Calculations on the reaction Al(iBu)3 → C12H26Al* + H* (by C-H scission; Al(iBu)3 = triisobutylaluminium) at a full inhibitor layer of aniline (bound by aniline → C6H6N* + ½ H2; 1.9 per nm²) on bare Ru(0001) (1.57 nm² cell, gas at 10 Pa) with transition-state theory on optB88-vdW//r²SCAN+rVV10 (remark: not checked against measurements; assumes that the H is carried off; with estimated vibrations) yield a log10 of the net rate per site in s⁻¹ at 150 °C, ignoring competing reactions of -3.2, a log10 of the net rate per site in s⁻¹ at 250 °C, ignoring competing reactions of -0.1 and a log10 of the net rate per site in s⁻¹ at 350 °C, ignoring competing reactions of 2.0.
With RPBE//r²SCAN+rVV10, we obtain for the reaction Ru(dmbd)(CO)3 → Ru(dmbd)(CO)2* + CO* (Ru(dmbd)(CO)3 = tricarbonyl(2,3-dimethylbutadiene)ruthenium) on pristine TiC(100) (1.21 nm² surface unit cell) (remark: r2SCAN+rVV10 missed its lab check on barriers) an activation energy E_a referenced to the adsorbed state of 0.88 eV and a ΔE_TS (vs. separated reactants) of 1.43 eV.
Calculations on the reaction HfCl4 → HfCl3* + Cl* at a full inhibitor layer of 1-octanethiol (bound by OctSH → C8H17S* + ½ H2; 6.1 per nm²), less one molecule per cell, on bare W(110) surface (1.48 nm² surface unit cell) with rev-vdW-DF2//r²SCAN+rVV10 (remark: not checked against measurements; the inhibitors move aside, over an unknown barrier) yield an E(adsorbed products) − E(separated reactants) of -0.12 eV.
With rev-vdW-DF2//r²SCAN+rVV10, we obtain for MoCl5 adsorbed on a full inhibitor layer of iodoethane (bound by EtI → C2H5* + I*; 2.6 per nm²), less one molecule per cell, on bare Mo(110) surface (1.54 nm² surface unit cell) (remark: not checked against measurements; the inhibitors move aside, over an unknown barrier) an energy change on adsorption of the intact molecule (negative if bound) of -4.65 eV.
Calculations on the reaction Y(MeCp)3 → Y(MeCp)2* + MeCp* (Y(MeCp)3 = tris(methylcyclopentadienyl)yttrium) at a full inhibitor layer of butanethiol (bound by BuSH → C4H9S* + ½ H2; 5.6 per nm²) on pristine TiN(100) (1.78 nm² supercell, gas pressure 10 Pa) with transition-state theory on optB88-vdW//r²SCAN+rVV10 (remark: not checked against measurements; a structure isn't fully relaxed; a surface atom is drawn up, over an unknown barrier; from a constrained structure, not a true saddle; its electronic state is in doubt; the final products' energy is unknown; the reference layer relaxed to a lower form; with estimated vibrations) yield a log10 of the net rate per site in s⁻¹ at 150 °C, ignoring competing reactions of -91.7, a log10 of the net rate per site in s⁻¹ at 250 °C, ignoring competing reactions of -74.6 and a log10 of the net rate per site in s⁻¹ at 350 °C, ignoring competing reactions of -63.0.
With transition-state theory on rev-vdW-DF2//r²SCAN+rVV10, we obtain for the reaction [C6H5O3P]H* + MoO2Cl2 → [C6H5O3P]MoO2Cl* + HCl at a full inhibitor layer of phenylphosphonic acid (bound by PhPO3H2 + OH* → PC6H6O3* + H2O; 3.4 per nm²) on amorphous SiO2 surface with an OH density of 4.1 nm⁻² (1.45 nm² supercell, gas pressure 10 Pa) (remark: not checked against measurements; one patch of a glass that a learned potential made; the slab has a lower form; with estimated vibrations) an Arrhenius activation energy for reaction from the adsorbed state (400 °C) of 1.15 eV, a log10(k/s⁻¹) from the adsorbed state at 400 °C of 4.6 and a log10 of the reaction probability per impingement at T = 400 °C of -7.2.
With optB88-vdW//r²SCAN+rVV10, we obtain for the reaction O-H* + Hf(NMe2)4 → O-Hf(NMe2)3* + HNMe2 (Hf(NMe2)4 = tetrakis(dimethylamido)hafnium) at a full inhibitor layer of butyl(dimethylamino)dimethylsilane (bound by SiMe2(nBu)(NMe2) + H* → SiC6H15* + C2H7N; 2.5 per nm²) on amorphous HfO2 surface with an OH density of 6.7 nm⁻² (1.19 nm² surface unit cell) (remark: not checked against measurements; a surface atom is drawn up, over an unknown barrier; one patch of a glass that a learned potential made) an E(adsorbed products) − E(separated reactants) of 0.97 eV.
Calculations on the reaction O-H* + HfCl4 → O-HfCl3* + HCl at a full inhibitor layer of acetic acid (bound by AcOH + OH* → C2H3O2* + H2O; 4.5 per nm²), less one molecule per cell, on hydroxylated monoclinic ZrO2 (-111) surface with a bridging OH density of 4.5 nm⁻² (1.33 nm² supercell, gas pressure 10 Pa) with transition-state theory on ωB97M-V//r²SCAN+rVV10 (remark: not checked against measurements; with estimated vibrations) yield an Arrhenius activation energy for reaction from the adsorbed state (250 °C) of 0.70 eV, a log10(k/s⁻¹) from the adsorbed state at 250 °C of 6.4, a log10 of the reverse rate constant in s⁻¹ at 250 °C of 11.5, an Arrhenius activation energy for product desorption into the gas phase at 250 °C of 0.62 eV, a decadic logarithm of the rate constant for release of the gaseous product from the surface in s⁻¹ at 250 °C of 9.2 and a log10 of the reaction probability per impingement at T = 250 °C of 0.0.
With r²SCAN+rVV10, we obtain for H2 adsorbed on amorphous WO3 with 4.1 OH per nm² (a model of tungsten's native oxide), carrying the product of O-H* + Ru(acac)2(CO)2 → O-Ru(acac)(CO)2* + Hacac (1.46 nm² surface unit cell) (remark: one patch of a glass that a learned potential made; the precursor's own reaction is doubtful) a shortest H–H distance between the molecule and the surface of 2.00 Å and a net molecular charge in the adsorbed state (Bader partitioning) of 0.01 e.
Calculations on RuO4 adsorbed on Si0.5Ge0.5(100) with OH on each dimer's Si and H on its Ge, on alternate sides of the row (1.22 nm² surface unit cell) with r²SCAN+rVV10 (remark: a lower, reacted state exists; an electron probably moves on adsorption; one random arrangement of the alloy) yield a d(O_ads–H_surf), shortest of 1.79 Å.
With transition-state theory on r²SCAN+rVV10 (no better than guessing on published processes), we obtain for the initial uptake of (2,4-dimethylpentadienyl)(ethylcyclopentadienyl)ruthenium with no inhibitor on bare Ru(0001) versus amorphous TiO2 with 4.1 OH per nm² (precursor at 10 Pa) (remark: this method missed its lab check on sticking probabilities; first steps on ideal surfaces, not a film's selectivity; one patch of a glass that a learned potential made; this approach missed its lab check on selectivity; uptake on Ru(0001) may be too high; uptake on TiO2 is rough) a lg of the substrate-to-substrate uptake rate ratio, Ru(0001) divided by TiO2, T = 250 °C of 1.7 and a lg of the substrate-to-substrate uptake rate ratio, Ru(0001) divided by TiO2, T = 350 °C of 2.2.
With rev-vdW-DF2//r²SCAN+rVV10, we obtain for the reaction [C4H9S]* + HfCl4 → Cl* + [C4H9S]HfCl3 at a full inhibitor layer of butanethiol (bound by BuSH → C4H9S* + ½ H2; 5.9 per nm²) on bare Cu(100) surface (1.01 nm² surface unit cell) (remark: not checked against measurements) an overall reaction energy, separated reactants to separated products of 0.67 eV.
With transition-state theory on rev-vdW-DF2//r²SCAN+rVV10, we obtain for the reaction Hf(MeCp)2Me(OMe) → C14H19HfO* + H* (by C-H scission; Hf(MeCp)2Me(OMe) = methoxo(methyl)bis(methylcyclopentadienyl)hafnium) on pristine NiAl(110) (0.92 nm² supercell, gas pressure 10 Pa) (remark: this method missed its lab check on sticking probabilities; assumes that the H is carried off) a log10 of the net rate per site in s⁻¹ at 150 °C, ignoring competing reactions of -2.5, a log10 of the net rate per site in s⁻¹ at 250 °C, ignoring competing reactions of -2.7, a log10 of the net rate per site in s⁻¹ at 350 °C, ignoring competing reactions of -2.8 and a log10 of the net rate per site in s⁻¹ at 450 °C, ignoring competing reactions of -2.8.
With transition-state theory on rev-vdW-DF2//r²SCAN+rVV10 (no better than guessing on published processes), we obtain for the initial uptake of tricarbonyl(trimethylenemethane)ruthenium with no inhibitor on Si(100)-(2×1), with one Cl on each dimer atom versus amorphous SiO2 with 4.1 OH per nm² (precursor at 10 Pa) (remark: this method missed its lab check on sticking probabilities; first steps on ideal surfaces, not a film's selectivity; one patch of a glass that a learned potential made; the reference surface relaxed to a lower form; the slab has a lower form; this approach missed its lab check on selectivity) an uptake-rate ratio of chlorine-passivated silicon to SiO2 at 150 °C (log10 scale) of -13.5.
With transition-state theory on optB88-vdW//r²SCAN+rVV10, we obtain for the reaction C6H15Si* + H2 → C6H16Si + H* at a full inhibitor layer of butyl(dimethylamino)dimethylsilane (bound by SiMe2(nBu)(NMe2) + H* → SiC6H15* + C2H7N; 2.7 per nm²) on amorphous Al2O3 surface with an OH density of 7.2 nm⁻² (1.11 nm² supercell, gas pressure 10 Pa) (remark: r2SCAN+rVV10 missed its lab check on layers' densities and losses; one patch of a glass that a learned potential made; the slab has a lower form; with estimated vibrations) a log10 of the net rate per site in s⁻¹ at 150 °C, ignoring competing reactions of -25.4, a log10 of the net rate per site in s⁻¹ at 250 °C, ignoring competing reactions of -20.1, a log10 of the net rate per site in s⁻¹ at 350 °C, ignoring competing reactions of -16.5 and a log10 of the net rate per site in s⁻¹ at 450 °C, ignoring competing reactions of -13.8.
Calculations on the reaction O-H* + Ru(cymene)(chd) → O-Ru(cymene)(chd·H)* (Ru(cymene)(chd) = (1,3-cyclohexadiene)(p-cymene)ruthenium) on amorphous Ta2O5 with 4.7 OH per nm² (1.27 nm² cell, gas at 10 Pa) with transition-state theory on rev-vdW-DF2//r²SCAN+rVV10 (remark: this method missed its lab check on sticking probabilities; a lower path may exist; one patch of a glass that a learned potential made; the slab has a lower form) yield an Arrhenius activation energy for reaction from the adsorbed state (250 °C) of 0.80 eV, a log10(k/s⁻¹) from the adsorbed state at 250 °C of 4.3 and a log10 of the forward turnover frequency in s⁻¹ at 250 °C, neglecting the reverse reaction of -0.3.
Calculations on the reaction Ru(PhEt)* + H2 → RuH(PhEt·H)* on amorphous MoO3 with 4.1 OH per nm² (a model of molybdenum's native oxide), carrying the product of Ru(PhEt)(Et-chd) → Ru(PhEt)* + Et-chd (1.46 nm² surface unit cell) with optB88-vdW//r²SCAN+rVV10 (remark: not checked against measurements; a lower path may exist; an approximate top, which may be no true saddle; one patch of a glass that a learned potential made; the precursor's own reaction is doubtful) yield a ΔE_TS (vs. separated reactants) of 0.97 eV.
Calculations on the reaction O-H* + Hf(MeCp)2Me(OMe) → O-Hf(MeCp)2Me* + MeOH (Hf(MeCp)2Me(OMe) = methoxo(methyl)bis(methylcyclopentadienyl)hafnium) on a-Si2N2O with NH2, OH and NH surface densities of 1.7, 3.4 and 3.4 nm⁻² (1.18 nm² supercell, gas pressure 10 Pa) with transition-state theory on ωB97M-V//r²SCAN+rVV10 (remark: r2SCAN+rVV10 missed its lab check on sticking probabilities; its edge-sharing tetrahedra may be unusually reactive; one patch of a glass that a learned potential made; the slab has a lower form) yield a log10 of the net rate per site in s⁻¹ at 150 °C, ignoring competing reactions of 2.5, a log10 of the net rate per site in s⁻¹ at 250 °C, ignoring competing reactions of 1.3, a log10 of the net rate per site in s⁻¹ at 350 °C, ignoring competing reactions of 0.5 and a log10 of the net rate per site in s⁻¹ at 450 °C, ignoring competing reactions of -0.1.
With transition-state theory on rev-vdW-DF2//r²SCAN+rVV10, we obtain for the reaction Ru(C5H5)(C5H4)* + H2 → RuH(C5H4)* + CpH on wurtzite CoO(0001) with 5.7 bridging OH per nm² (a model of cobalt's native oxide), carrying the product of RuCp2 → C10H9Ru* + H* (by C-H scission, and then H2O leaves to the gas, taking the surface's OH with it) (1.40 nm² supercell, gas pressure 10 Pa) (remark: not checked against measurements; the precursor's own reaction is doubtful; this method nearly closes the oxide's gap) an Arrhenius activation energy for reaction from the adsorbed state (250 °C) of 1.86 eV, a log10(k/s⁻¹) from the adsorbed state at 250 °C of -6.6, an Arrhenius activation energy for product desorption into the gas phase at 250 °C of 0.67 eV, a decadic logarithm of the rate constant for release of the gaseous product from the surface in s⁻¹ at 250 °C of 11.4 and a log10 of the reaction probability per impingement at T = 250 °C of -21.6.
With r²SCAN+rVV10, we obtain for MoCl5 adsorbed on a full inhibitor layer of (dimethylamino)trimethylsilane (bound by SiMe3(NMe2) + H* → SiC3H9* + C2H7N; 3.4 per nm²) on OH/H-terminated Si(100)-(2×1) (one of each per dimer, all OH on the same side of the dimer row) (1.18 nm² surface unit cell) (remark: not checked against measurements) an energy change on adsorption of the intact molecule (negative if bound) of -0.66 eV.
With rev-vdW-DF2//r²SCAN+rVV10, we obtain for the reaction RuCpEt(CO)2 → Ru(C5H5)(CO)2* + Et* (RuCpEt(CO)2 = dicarbonyl(cyclopentadienyl)(ethyl)ruthenium) on bare Co(0001) surface (0.84 nm² surface unit cell) (remark: not checked against measurements; a structure isn't fully relaxed) a ΔE_r for forming the adsorbed products from the non-interacting reactants, with the surface annealed of -2.71 eV.
With rev-vdW-DF2//r²SCAN+rVV10, we obtain for the reaction [C4H9O3P]H* + HfCl4 → [C4H9O3P]HfCl3* + HCl at a full inhibitor layer of butylphosphonic acid (bound by BuPO3H2 → PC4H10O3* + ½ H2; 4.8 per nm²) on bare Pt(111) surface (1.67 nm² surface unit cell) (remark: not checked against measurements) an overall reaction energy, separated reactants to separated products of 0.07 eV.
With transition-state theory on rev-vdW-DF2//r²SCAN+rVV10, we obtain for MoO2Cl2 adsorbed on a full inhibitor layer of butanethiol (bound by BuSH → C4H9S* + H*; 4.4 per nm²), less one molecule per cell, on bare Pnma-NiSi(010) (b < a, c) (1.13 nm² surface unit cell) (remark: not checked against measurements; it binds more strongly between the inhibitors; the reference layer relaxed to a lower form; the slab has a lower form; with estimated vibrations) a log10 of the first-order rate constant for molecular desorption in s⁻¹ at 250 °C of 12.2.
Calculations on the reaction Ru(C6H6)(chd) → Ru(C6H6)* + chd* (Ru(C6H6)(chd) = (benzene)(1,3-cyclohexadiene)ruthenium) on clean TiSi2(001) with the C54 structure (1.57 nm² supercell, gas pressure 10 Pa) with transition-state theory on rev-vdW-DF2//r²SCAN+rVV10 (remark: this method missed its lab check on sticking probabilities; from a constrained structure, not a true saddle; the adsorbed molecule has a nearly broken bond; the slab has a lower form; with estimated vibrations) yield a log10(k/s⁻¹) from the adsorbed state at 250 °C of 5.7.
With optB88-vdW//r²SCAN+rVV10, we obtain for the reaction Si-H* + MoCl5 → Si-MoCl4* + HCl on β-Si3N4(0001) (surface groups per nm²: 6.0 Si-H, 6.0 NH) (1.50 nm² surface unit cell) (remark: r2SCAN+rVV10 missed its lab check on barriers; an approximate top, which may be no true saddle) a ΔE_TS (vs. separated reactants) of 0.50 eV.
Calculations on the reaction O-[C6H11]* + Ru(EtCp)2 → O-Ru(EtCp)* + [C6H11]EtCp (Ru(EtCp)2 = bis(ethylcyclopentadienyl)ruthenium) at a full inhibitor layer of 3-hexyne (bound by hexyne + H* → C6H11*; 2.8 per nm²), less one molecule per cell, on Cu2O(100) with 5.6×10¹⁴ cm⁻² bridging OH (copper native oxide model) (1.43 nm² supercell, gas pressure 10 Pa) with transition-state theory on optB88-vdW//r²SCAN+rVV10 (remark: not checked against measurements; from a constrained structure, not a true saddle; with estimated vibrations) yield a log10 of the net rate per site in s⁻¹ at 150 °C, ignoring competing reactions of -32.7, a log10 of the net rate per site in s⁻¹ at 250 °C, ignoring competing reactions of -26.2 and a log10 of the net rate per site in s⁻¹ at 350 °C, ignoring competing reactions of -22.1.